Simulation summary

1. Sc6AsN5 (P31m): r2SCAN atomic volume 16 A^3/atom